When acetylacetone (enol) adsorbed on amorphous HfO2 with 6.7 OH per nm² (coverage 0.84 per nm², intact) is calculated with r²SCAN+rVV10 (remark: one small patch, and a learned potential made the glass), the surface deformation energy is 0.25 eV, the deformation energy of the adsorbate is 0.10 eV, the E$_{int}$ between the deformed adsorbate and surface is -1.76 eV and the nonlocal dispersion contribution to the adsorption energy is -0.57 eV.

When gaseous In(NEtMe)3 (name: tris(ethylmethylamido)indium) is calculated with ωB97M-V//ωB97X-D3(BJ) (remark: not checked against measurements), the ionization energy without geometry relaxation is 7.32 eV, the first adiabatic ionization energy is 6.77 eV, the adiabatic EA is 0.84 eV and the VDE (anion) is 1.75 eV.

When the fourth transition state in the aqueous cleavage of the Si-O bond of SiF3-OB(OH)3⁻ (a cluster model of borosilicate glass) by HF (3 further explicit waters, etchant at 1 mol/L, associative path; at this point: H transfer) is calculated with ωB97M-V/SMD//B3LYP-D4, the Si–O(leaving group) Wiberg bond index is 0.43, the IAO charge on the central Si atom is 1.99 e and the leaving-oxygen IAO charge is -0.74 e.

We ran r²SCAN+rVV10 on the reaction SiH2Cl2(g) + H* → SiH2Cl* + HCl(g) (exchange with a surface group; the two bonds swap partners) at a surface C atom on H-covered 4H-SiC(000-1) (0.98 nm² cell) and found that its saddle-point distance R(Si···C) of the bond formed in the reaction is 1.98 Å, its saddle-point distance R(Cl···H) of the bond formed in the reaction is 1.74 Å, its saddle-point distance R(Si···Cl) of the bond broken in the reaction is 2.86 Å, its saddle-point distance R(C···H) of the bond broken in the reaction is 1.39 Å and its lower bound on the magnitude of the TS imaginary frequency is 908 cm-1.